{"compound": "Al₄Fe₂Sc", "space_group": "I4/mmm", "system": "point defect Va_Sc[0], 28-atom cell, from the pure elements", "method": "DFT-r2SCAN", "defect formation energy [eV]": 1.10}
{"compound": "AlGa₅N₃P₃", "space_group": "Cm", "system": "point defect Va_Ga[0] (next to 1 N), 36-atom cell", "method": "DFT-r2SCAN", "largest shift of a host atom [Å]": 0.563}
{"compound": "BaCoO₈S₂", "space_group": "R3̄", "system": "point defect Va_Co[0], 48-atom cell", "method": "Hartree-Fock", "net spin moment of the cell [μB]": 11, "largest spin moment on one atom [μB]": 3.453}
{"compound": "HfZr3CN3", "space_group": "P4mm", "system": "(110) surface, 4.6 Å film", "method": "HISS", "remark": "doubtful: it includes the strain energy of another functional's geometry", "surface energy [J/m2]": 1.77}
{"compound": "MoS₈SnW₂", "space_group": "P6̄m2", "system": "point defect Ta_Mo, 1 in 4", "method": "HSE06+D3(BJ)", "calculated gap between filled and empty levels [eV]": 0.000}
{"compound": "HfO₈Sn₃", "space_group": "P2", "system": "point defect N_O (site 4 of 4), 1 in 16", "method": "SevenNet-l3i5 (machine-learned potential)", "substitution energy [eV]": 4.50}
{"compound": "Ga₄InP₂Sb₃", "space_group": "R3m", "method": "DFT-PBEsol", "lowest optical phonon at the zone centre (negative if imaginary) [cm⁻¹]": 32.83}
{"compound": "L12 Pt₃V", "system": "point defect Lu_V, 1 in 8", "method": "PBEsol+DMFT", "largest lasting moment of a d shell in the paramagnet [μB]": 1.372, "largest instantaneous moment of a d shell [μB]": 2.222}
{"compound": "AsGa₆N₃P₂", "space_group": "Pm", "system": "point defect Va_P[0] (site 1 of 2), 24-atom cell, from the pure elements", "method": "DFT-HSE06", "remark": "doubtful: it includes the strain energy of another functional's geometry", "defect formation energy [eV]": 2.73}
{"compound": "Cu₂MgSr", "space_group": "P6₃/mmc", "system": "point defect Mg_Cu[0], 32-atom cell", "method": "SG4", "density of states within about 0.4 eV of the Fermi level [states/eV per atom]": 0.488}
{"compound": "Cr₄NbV", "space_group": "F4̄3m", "method": "MS-PBEl", "density of states within about 0.4 eV of the Fermi level [states/eV per atom]": 1.095}
{"compound": "Fe₄Pt", "space_group": "I4/m", "system": "point defect Co_Pt, 1 in 5", "method": "DFT-PBEsol", "density of states within about 0.4 eV of the Fermi level [states/eV per atom]": 0.813, "spin polarisation near the Fermi level [%]": -19.88, "net spin moment of the cell [μB]": 55.74, "largest spin moment on one atom [μB]": 2.662}
{"compound": "AuCu₅Pt₂", "space_group": "I4/mmm", "system": "point defect Va_Pt[0], 32-atom cell, from the pure elements", "method": "DFT-HSE06", "remark": "doubtful: it includes the strain energy of another functional's geometry", "defect formation energy [eV]": 1.62}
{"compound": "Ti2CSb", "space_group": "R-3m", "method": "r2SCAN+rVV10", "density of states within about 0.2 eV of the Fermi level [states/eV per atom]": 0.810, "mean Fermi velocity [10⁵ m/s]": 3.947}
{"compound": "ScOI", "system": "sheet", "method": "DFT-r2SCAN", "electron affinity [eV]": 3.72}
{"compound": "CGa₂Ta₄", "space_group": "Pbam", "method": "MACE-MPA-0 (machine-learned potential)", "volume [Å³/atom]": 15.8}
{"compound": "Ca2AuCuP2", "space_group": "P-6m2", "system": "neutral P vacancy (next to 3 Cu), 24-atom cell", "method": "DFT-HSE06", "density of states within about 0.4 eV of the Fermi level [states/eV per atom]": 0.216}
{"compound": "TiNb2WAl12", "space_group": "Cmm2", "system": "neutral C interstitial, 48-atom cell", "method": "DFT-r2SCAN", "density of states within about 0.4 eV of the Fermi level [states/eV per atom]": 0.203}
{"compound": "HfO₇V₂", "space_group": "Pa3̄", "system": "point defect Ge_V, 1 in 8", "method": "r2SCAN+rVV10", "net spin moment of the cell [μB]": 1, "largest spin moment on one atom [μB]": 0.117}
{"compound": "As₂In₅N₂P", "space_group": "Imm2", "method": "DFT (LDA)", "remark": "doubtful: it includes the strain energy of another functional's geometry", "energy of formation [eV/atom]": -0.08}
{"compound": "Co₂Fe₃Ni₂", "space_group": "R3m", "method": "DFT-r2SCAN", "density of states within about 0.2 eV of the Fermi level [states/eV per atom]": 0.857, "spin polarisation near the Fermi level [%]": -68.75, "largest spin moment on one atom [μB]": 2.890}
{"compound": "Ag₉Au₃Sn₄", "space_group": "P3m1", "system": "point defect Pd_Ag (site 4 of 9), 11.1% Pd", "method": "DFT-HSE06", "density of states within about 0.4 eV of the Fermi level [states/eV per atom]": 0.265}
{"compound": "Co₂La₆Rh", "space_group": "P3̄1m", "system": "point defect Zr_La, 1 in 18", "method": "DFT-PBEsol", "substitution energy [eV]": 0.66}
{"compound": "Al₂CoRh", "space_group": "Fm3̄m", "system": "(110) facet, 4.1 Å film", "method": "MS-B86bl", "work function [eV]": 4.69}
{"compound": "AlCoHfIr", "space_group": "F4̄3m", "system": "(110) facet, 6.5 Å film", "method": "DFT-HSE06", "net moment [μB/atom]": 0.28}
{"compound": "O₆SbSr₃", "space_group": "R3̄", "system": "point defect Ba_Sr (site 1 of 2), 1 in 12", "method": "DFT-r2SCAN", "lattice constant a [Å]": 6.136, "lattice constant c [Å]": 14.41, "mean distance from the doped site to its 6 nearest neighbours [Å]": 2.565, "change in volume per atom [%]": 1.389}
{"compound": "Mo₅Ti₂V", "space_group": "I4/mmm", "system": "point defect Va_V[0], 32-atom cell, from the pure elements", "method": "DFT-r2SCAN", "defect formation energy [eV]": 3.61}
{"compound": "Ta2Si", "space_group": "I4/mcm", "system": "Pt substituting for Si, 1 in 8", "method": "DFT-PBEsol", "substitution energy [eV]": 0.50}
{"compound": "CaCo₆Sb₄", "space_group": "P6̄m2", "system": "point defect Pb_Sb (9-fold site), 1 in 12", "method": "r2SCAN-L", "density of states within about 0.4 eV of the Fermi level [states/eV per atom]": 0.706, "spin polarisation near the Fermi level [%]": -12.60}
{"compound": "Ag₂Gd", "space_group": "I4/mmm", "system": "(101) facet, 13.7 Å film", "method": "DFT-r2SCAN", "net moment [μB/atom]": 2.51}
{"compound": "AlAuHf", "space_group": "P6̄m2", "system": "point defect Au_Hf[0], 36-atom cell, from the pure elements", "method": "DFT-PBEsol", "defect formation energy [eV]": 1.31}
{"compound": "Ir₄ScY₃", "space_group": "P4/mmm", "system": "(110) facet, 6.9 Å film", "method": "DFT-r2SCAN", "mean distance to the nearest neighbour [Å]": 2.824, "distance between the film's outermost nuclei [Å]": 5.055, "shortest distance between two atoms [Å]": 2.659}